DFT results

MnNi2Ag3 (space group Fd-3m) was studied in DFT-r2SCAN, where its volume equals 14.5 A^3/atom.

Within DFT-r2SCAN, Sr5Cr2N6 (space group No. 15) is found to have a volume of 17.0 A^3/atom.

Within r2SCANh, ordered Rb4Hf0.125Ti0.875O4 (space group No. 1) is found to have a volume of 21.5 A^3/atom.

Cs5As3O10 (space group No. 5) was studied in r2SCAN+rVV10, where its volume equals 22.1 A^3/atom.

ordered Na0.75Li0.25CO2 (space group No. 1) was studied in DFT-r2SCAN, where its volume equals 11.2 A^3/atom.

Within DFT-r2SCAN, Co2NiN (space group C2221) is found to have a volume of 9.7 A^3/atom.

Within DFT-r2SCAN, La2Pd2Sn (space group No. 127) is found to have a volume of 24.8 A^3/atom.

Within DFT-r2SCAN, MgCoSi (space group No. 62) is found to have a volume of 13.7 A^3/atom.